Computed values

1. low-density amorphous InGaZnO4 (5.24 g/cm³), O atom (bonded to 1 In, 1 Ga and 1 Zn; 2.37 Å from the defect) at interstitial H (charge -1; as a hydroxyl; nearest metals Zn at 2.5 Å, In at 2.7 Å, In at 2.7 Å, Zn at 3.1 Å and In at 3.3 Å): HSE06 on r2SCAN geometries (remark: such values missed their lab check; a learned potential made the glass; it may ionize in a larger cell; metals trap two of the electrons, and in HSE06 such forms are almost never as stable as charge +1; includes a lasting rearrangement of the glass) quadrupole coupling C_Q of ¹⁷O 4.89 MHz
2. freestanding corundum-type Ga2O3 (α phase, R-3c) nanosheet with (01-12) faces and a thickness of 3 cation layers, clean slab, indexed to a 5.0 × 5.0 × 13.4 Å bulk cell: r2SCAN+rVV10 (remark: not checked against measurements) effective coordination number in cation layer 1 (counted from the face with the higher vacuum level) 3.8, effective coordination number in cation layer 2 (counted from the face with the higher vacuum level) 5.5, effective coordination number in cation layer 3 (counted from the face with the higher vacuum level) 4.6
3. regular Al-O bond near the interface of Al2O3 on Al0.25Ga0.75N(0001), 1.6 Å into the amorphous Al2O3 from interface 1, the Ga face, (0001), of Al0.25Ga0.75N against Al2O3, total charge 0, reaction: among the atoms of Al-O + H2O, a step that breaks Ga-O, O-Al, O-Al, Al-O and O-H and forms Ga-O, Al-O, O-H, O-Al, Al-O, Al-O and Al-O: RPBE (remark: one path at one site in one model; a more direct path may be much lower; more than one step, with one saddle converged; not checked against measurements) energy of the transition state relative to the neutral site alone and H2O in the gas 3.07 eV
4. SiIOC(CH3)(CHC(CH3)(O))_ad → acac_ad + SiI_ad on NiSi2(111) (Si termination), acac: acetylacetonate: r2SCAN+rVV10//rev-vdW-DF2 (remark: not checked against measurements) reaction energy (each species adsorbed separately) 0.74 eV
5. bare Ru(0001), bis(ethylcyclopentadienyl)ruthenium adsorbed on a full inhibitor layer of hexamethyldisilazane (bound by SiMe3(NHSiMe3) → Si2C6H18N* + ½ H2; 1.9 per nm²), 1.57 nm² cell, gas at 10 Pa: transition-state theory on optB88-vdW//r2SCAN+rVV10 (remark: not checked against measurements; with estimated vibrations) log10 of the equilibrium fractional coverage by the intact molecule, ignoring reactions (250 °C) -6.4
6. Al(CH3)2Cl* + RuF5* → Al(CH3)2ClF* + RuF4* step on the (100) surface of RuAl with Al termination: RPBE//rev-vdW-DF2 activation barrier from the separately adsorbed reactants 0.55 eV
7. V_O + N near the interface of a-Al2O3 on a-InGaZnO4, 1.4 Å from interface 2 on the amorphous Al2O3 side: HSE06 (remark: one site in one model; the glass itself may hold the carrier; this method missed its lab check) transition level above valence band of amorphous InGaZnO4 (0/-1) 2.17 eV
8. V:ZrO2, monoclinic P21/c, with V on 12.5% and compensating vacancies on 3.12% of the cation sites, 0 GPa, Zr27V4O64 quasirandom supercell, single configuration: r2SCAN+rVV10 (remark: not checked against measurements) mean optical permittivity 5.08
9. N on O's site in amorphous In-Ga-Zn oxide (In:Ga:Zn = 10:1:1), at an O site originally bonded to Zn at 2.03 Å, In at 2.13 Å, In at 2.16 Å, In at 2.37 Å, Fermi level at the conduction band minimum, against ½N2 and ½O2: HSE06 (remark: a learned potential made the glass; not checked against measurements, and a related check on crystals missed; one site in one model; includes a lasting rearrangement of the glass) formation energy (charge +1) 4.78 eV
10. Co_4 on TiN(111):O, with O in all sites of the next N layer, lowest-lying isomer found, unreacted with the support: RPBE (remark: the same calculation in r2SCAN+rVV10 missed its lab check; rests on an intact structure that is metastable against reacting with the surface; an idealized termination) energy to detach one atom as an isolated adatom 0.67 eV
11. F atom elimination from ZrHF upon gas-phase electron capture to leave the ZrH⁻ anion: ωB97M-V//ωB97X-D3(BJ) (remark: not checked against measurements) thermochemical threshold energy at 0 K 6.04 eV
12. gaseous Hf(OiPr)⁺, singlet, cation of: isopropoxohafnium: B2GP-PLYP-D3(BJ)//ωB97X-D3(BJ) electronic energy of the triplet relative to the singlet 0.59 eV
13. cation-deficient wurtzite Al0.75Sc0.25N with 2.08% of cation sites vacant to compensate Zr on 6.25% of cation sites, (0001) film, -1% epitaxial strain, one Al32Sc12Zr3N48 SQS supercell: LDA (remark: the same calculation in r2SCAN+rVV10 missed its lab check) electromechanical coupling kt² 20.6 %
14. clean Si(001)-2×1 at an in-plane strain of −1.5%, reaction SiHCl3(g) → SiHCl2* + Cl* (dissociative adsorption; the two halves go to the two atoms of one dimer) at whichever two nearby dimer atoms give the lowest path (bare Si and bare Si), 2.29 nm² surface cell: transition-state theory on rev-vdW-DF2//r2SCAN+rVV10 (remark: r2SCAN+rVV10 missed its lab check on barriers) log10 of the rate constant of crossing the barrier in s⁻¹ (from the adsorbed state, 800 °C) 11.0, log10 of the rate constant of crossing the barrier in s⁻¹ (from the adsorbed state, 1000 °C) 11.1
15. single Zn atom on S-deficient freestanding monolayer 1H-TaS2, one S atom removed from the top surface: RPBE on rev-vdW-DF2 geometries (remark: the same calculation in r2SCAN+rVV10 missed its lab check) binding energy (at its deepest site, against the free atom, positive if bound) 0.60 eV, energy relative to the free atom (at the transition state for passing through) 3.10 eV, energy relative to an adatom on the pristine sheet (at its deepest site) -0.35 eV, energy relative to an adatom on the pristine sheet (at the transition state for passing through) 3.36 eV
16. bare Mo(110), surface Mo atom (bonded to 10 Mo, and to O and Mo of the adsorbate; level with the adsorbate-free surface's top heavy atom; one of 2 alike) beside reacted MoO2Cl2 (split into ClMo (on Mo), 2 × O (on Mo) and Cl (on Mo)), coverage 0.89 per nm²: r2SCAN+rVV10 (remark: other products may be lower) shortest bond length Mo-Mo 2.62 Å, longest bond length Mo-Mo 3.30 Å, bond length Mo-O (to the adsorbate) 2.10 Å, bond length Mo-Mo (to the adsorbate) 2.48 Å
17. unsupported (010) nanosheet comprising 8 cationic layers of orthorhombic Pca21-ZrO2, P ∥ c, 2 H2O(ads) per face, 27 Å² cell: one-shot HSE06 on r2SCAN+rVV10 orbitals and geometries (remark: not checked against measurements; sensitive to the arrangement of H; the k-mesh can miss a band edge) ionisation energy (mean of both faces) 7.96 eV, electron affinity (mean of both faces) 2.28 eV, calculated band gap (counting any surface states) 5.68 eV
18. Ge–O bond scission by H3PO4 in water for Ge(GeH3)3–OH (a cluster model of Ge), associative pathway, 3 additional explicit waters, etchant concentration 1 mol/L: ωB97M-V/SMD//B3LYP-D4 (remark: this method missed its lab check; no saddle was found, so a constrained structure stands in for it) Gibbs energy of the first transition state relative to the separated reactants (Ge-O forms, 25 °C) 49.1 kJ/mol
19. gaseous CF3Br, name: bromotrifluoromethane: r2SCAN-D4//ωB97X-D3(BJ) (remark: a structure keeps a stray imaginary mode) adiabatic ionization energy 11.14 eV
20. single Cu adatom at a B-type step on Cu(111) with 50% Si in the edge row, at every other site: transition-state theory on r2SCAN+rVV10 (remark: this method missed its lab check on barriers; the added element's arrangement is assumed; the prefactor is assumed, and may be tenfold off) rate per path of descending the step by exchange (25 °C) 1.5e+09 s⁻¹, rate per path of descending the step by exchange (100 °C) 6.6e+09 s⁻¹, rate per path of descending the step by exchange (250 °C) 3.5e+10 s⁻¹, rate per path of descending the step by exchange (400 °C) 8.8e+10 s⁻¹
21. amorphous SiO2 with 4.1 OH/nm², band of the Si-O stretch of OH bonded to Si (mixed with the bend of OH bonded to Si; motion of the slab's own bonds; the higher in wavenumber of 2 such; one mode per cell) at the reacting site after the step O-H* + HfCl4 → O-HfCl3* + HCl, cell area 1.5 nm²: r2SCAN+rVV10 (remark: such values missed their lab check in r2SCAN+rVV10; one small patch, and a learned potential made the glass; the product may have lower forms) harmonic wavenumber 1064 cm-1, harmonic wavenumber with D in place of H 1019 cm-1
22. Au [Fm-3m]: r2SCAN lattice constant a 4.127 Å; vs measured: a = 4.08 Å (fcc)
23. interstitial fluorine in an m-HfO2(001) stack contacted on both sides by TaC(001) electrodes, 2.3 Å from the outermost atomic plane of the electrode at interface 1, 7.5×10¹³ cm⁻²: LAK (remark: one site in one model; not checked against measurements) formation energy at the electrode's Fermi level (against F2 molecules) -4.80 eV
24. an extra Zn atom in hydrogenated amorphous silicon nitride (SiN:H) with 20% H, charge +2, Fermi level at mid-gap, mean over cells' lowest sites: DD-PBE0 on r2SCAN geometries (remark: not checked against measurements; the glass is a bond-switching model; the guest binds to a flaw of the glass in some cells) solution energy (against a free Zn atom) 0.59 eV
25. reaction [Co(NH3)5(H2O)]³⁺ ⇌ [Co(NH3)5(OH)]²⁺ + H⁺ in aqueous solution: ωB97M-V/SMD//B3LYP-D4 with 12 explicit outer waters plus a DLPNO-CCSD(T) correction found without them (remark: the same calculation in ωB97M-V/SMD missed its lab check; the method's mean absolute error on like measurements is 1.9 log units) pKa at 25 °C 2.6
26. ferroelectric o-phase (Pca21) Hf0.5Zr0.5O2 (001) layer between two grounded V (110) contacts, monodomain ferroelectric 8 cation layers thick, bcc V strained to be commensurate with it, ordered cation sublattice, sharp interfaces, zero of polarization at cubic fluorite: RPBE on r2SCAN+rVV10 geometries (remark: the same calculation in r2SCAN+rVV10 missed its lab check; includes any change in the interface's bonding) change in the electron barrier on polarization switching (pointing away from the electrode minus toward it) 0.44 eV
27. wurtzite AlN containing 4.17 at.% boron relative to total cations, (0001) film, -3% epitaxial strain, one Al46B2N48 SQS supercell: LDA (remark: the same calculation in HSE06 missed its lab check) calculated band gap (counting any defect levels) 4.67 eV
28. chlorine-on-oxygen substitutional defect in amorphous indium-gallium-zinc oxide (In:Ga:Zn molar ratio of 2:1:1), EF = EC, relative to ½Cl2 and ½O2, O site with neighbors Ga (1.86 Å), Ga (1.88 Å), Zn (2.10 Å) and In (2.14 Å) in the pristine host: r2SCAN (remark: a learned potential made the glass; not checked against measurements; one site in one model) formation energy (charge +1) 2.54 eV
29. AlAs, Cu on the Al site (CuAl): HSE06 (remark: a further charge may be stable; this method missed its lab check) highest stable charge 0.00 e, lowest stable charge -2 e
30. Ta2N [P-3m1], randomly placed O atoms on N sites, 3.0 per 100 lattice sites, or 9% of the N sites: PBEsol density of states at the Fermi level 0.40 states/(eV atom)
31. GaAs [F-43m], in compression along [110], other stresses relaxed: r2SCAN (remark: not checked against measurements; approximate; only a few wavevectors were tested) true stress at the first instability (an elastic one) 25.1 GPa, engineering compressive strain at the first instability 15.0 %
32. surface reaction SiClN(CH3)2(a) → N(CH3)2(a) + SiCl(a) over Si-terminated PtSi(011) (axes b < a < c): harmonic transition-state theory on rev-vdW-DF2 (remark: this method missed its lab check on barriers) log10 of the forward rate constant in s⁻¹ (200 °C) 7.6, log10 of the forward rate constant in s⁻¹ (300 °C) 8.6, log10 of the forward rate constant in s⁻¹ (400 °C) 9.3, log10 of the backward rate constant in s⁻¹ (300 °C, per site at unit coverages) 6.6